First-principles data

## Th2Ru2In (P4/mbm)
DFT-PBEsol results
density: 11.95 g/cm3
E_compound − E_competing phases: 53 meV atom⁻¹
total DOS at the Fermi energy: 0.88 per eV per atom

## Ba2HoGaSe5 (Cmc21)
DFT-HSE06 results
density: 5.64 g/cm3
E_compound − E_competing phases: 8 meV atom⁻¹